At the r²SCAN+rVV10 level, RbCuThTe₃ [Cmcm, orthorhombic] (gap: HSE06, wavelength: 589, thickness: 500) shows a computed E_P at the smallest direct gap of 0.10 eV.
At the r²SCAN+U+rVV10 level, Na₂Mn₃Cl₈ [R3̄m, rhombohedral] (gap: HSE06, wavelength: 589, thickness: 500) shows a computed E_P at the smallest direct gap of 0.00 eV.
According to r²SCAN+rVV10, Bi₂MgSe₄ [R3̄m, rhombohedral] (gap: HSE06, wavelength: 589, thickness: 500) has a computed E_P at the smallest direct gap of 0.72 eV.
According to r2SCAN meta-GGA, LiLuGe2O6 [P-31c] (gap: HSE06, wavelength: 589, thickness: 500) has a computed E_P at the smallest direct gap of 0.00 eV.
According to r²SCAN+rVV10, TiSnSe₃ [Pnma, orthorhombic] (gap: HSE06, wavelength: 589, thickness: 500) has a computed E_P at the smallest direct gap of 0.01 eV.
According to r2SCAN meta-GGA, Li₂SiO₃ (dilithium metasilicate) [C2/m, monoclinic] (gap: HSE06, wavelength: 157, thickness: 500) has a computed E_P at the smallest direct gap of 7.86 eV.
At the r2SCAN meta-GGA level, CaPt(CN)₂ [C2/m, monoclinic] (gap: HSE06, wavelength: 589, thickness: 500) shows a computed E_P at the smallest direct gap of 1.08 eV.
At the r2SCAN meta-GGA level, RbBe₂PS [I4mm, tetragonal] (gap: G0W0, wavelength: 589, thickness: 500) shows a computed E_P at the smallest direct gap of 0.30 eV.
At the r2SCAN meta-GGA level, Cs₂NaInH₆ [R3̄m, rhombohedral] (gap: G0W0, wavelength: 589, thickness: 500) shows a computed E_P at the smallest direct gap of 0.00 eV.
At the r²SCAN+D3 level, Ti₂N₂BrCl [Pmmn, orthorhombic] (gap: HSE06, wavelength: 589, thickness: 500) shows a computed E_P at the smallest direct gap of 0.00 eV.
At the r2SCAN meta-GGA level, GeP₂ (germanium diphosphide) [Pbam, orthorhombic] (gap: G0W0, wavelength: 589, thickness: 500) shows a computed E_P at the smallest direct gap of 0.14 eV.
According to r²SCAN+rVV10, Rb₂CuP [Cmcm, orthorhombic] (gap: HSE06, wavelength: 589, thickness: 500) has a computed E_P at the smallest direct gap of 0.30 eV.